First-principles data

Compound  Space group  System  Method  Remark  Result
Pd6SiGe2  P-6, No. 174  -  MACE-MPA-0 (machine-learned potential)  -  formation energy per atom -0.59 eV/atom
Sr2CrReO6  Fm-3m  -  DFT-PBE  doubtful  formation energy per atom -2.29 eV/atom
Mn-Co-Al compound MnCoAl2  P4/mmm, No. 123  (110) face, 4.0 Å slab  DFT (r2SCAN)  -  near-Fermi-level density of states (DOS, window half-width ≈ 0.2 eV) 0.646 states/eV per atom; electron spin polarization in an energy window around EF -39.36 %; maximum local spin moment 3.575 Bohr magnetons
HfNbCN  P4/mmm, No. 123  (110) face, 4.5 Å slab  DFT-PBE  -  surface energy σ 1.52 J/m²
ordered Ge0.5Si2.5N4  Pm, No. 6  -  DFT (LDA)  -  lattice parameter a 7.647 Å; cell parameter along the b axis 2.928 Å; c-axis lattice parameter 7.675 Å
15R-SiC  -  N_C defect (site 1 of 5), 1 of 20 replaced  DFT-PBEsol  doubtful  substitutional energy -0.57 eV
ordered Ta0.25Nb0.75N  Imm2, No. 44  -  PET-MAD-S 1.6 (machine-learned potential)  -  formation energy per atom -1.37 eV/atom
TiMoC  P3m1  O substituting for C, 11.1% O  DFT-PBEsol  -  near-Fermi-level density of states (DOS, window half-width ≈ 0.4 eV) 0.542 states/eV per atom